r²SCAN predicts that Sr3Mg2Ga4 (C2/m) has an avg. Bader charge (Sr) of 1.32 e, an avg. Bader charge (Mg) of 1.23 e and an avg. Bader charge (Ga) of -1.61 e.

r2SCAN+U gives monoclinic double perovskite NiSr2TeO6 an avg. Bader charge (Sr) of 1.64 e, an avg. Bader charge (Ni) of 1.41 e, an avg. Bader charge (Te) of 3.43 e and an avg. Bader charge (O) of -1.35 e.

r²SCAN gives SnAgSr2 (P4/mmm, tetragonal) an avg. Bader charge (Sr) of 1.31 e, an avg. Bader charge (Ag) of -1.19 e and an avg. Bader charge (Sn) of -1.43 e.

r²SCAN gives Zn2Mg2CsP3 (P-4m2, tetragonal) an avg. Bader charge (Cs) of 0.79 e, an avg. Bader charge (Mg) of 1.63 e, an avg. Bader charge (Zn) of 0.49 e and an avg. Bader charge (P) of -1.68 e.

r2SCAN+rVV10 gives BiGd3O4Br4 (Amm2, orthorhombic) an avg. Bader charge (Gd) of 2.11 e, an avg. Bader charge (Bi) of 1.89 e, an avg. Bader charge (O) of -1.33 e and an avg. Bader charge (Br) of -0.73 e.

r²SCAN predicts that Al6GaAg3 (P-3m1, trigonal) has an avg. Bader charge (Ag) of -0.70 e, an avg. Bader charge (Ga) of -0.40 e and an avg. Bader charge (Al) of 0.42 e.

r²SCAN predicts that Cu4MgY3 (R-3m, rhombohedral) has an avg. Bader charge (Y) of 1.52 e, an avg. Bader charge (Mg) of 1.47 e and an avg. Bader charge (Cu) of -1.51 e.

r²SCAN predicts that Y8SnGe5 (I-4) has an avg. Bader charge (Y) of 1.61 e, an avg. Bader charge (Sn) of -2.07 e and an avg. Bader charge (Ge) of -2.16 e.

r²SCAN predicts that Cu2TiZr3 (P4mm, tetragonal) has an avg. Bader charge (Zr) of 0.63 e, an avg. Bader charge (Ti) of 0.83 e and an avg. Bader charge (Cu) of -1.25 e.

r²SCAN gives Cu2Mg2Ge (C2/c, monoclinic) an avg. Bader charge (Mg) of 1.58 e, an avg. Bader charge (Cu) of -0.88 e and an avg. Bader charge (Ge) of -1.39 e.

r²SCAN gives InZnCuY (F-43m, cubic) an avg. Bader charge (Y) of 1.52 e, an avg. Bader charge (Cu) of -0.72 e, an avg. Bader charge (Zn) of -0.54 e and an avg. Bader charge (In) of -0.26 e.

r²SCAN predicts that Mg8Y3 (R-3m, rhombohedral) has an avg. Bader charge (Y) of 0.74 e and an avg. Bader charge (Mg) of -0.20 e.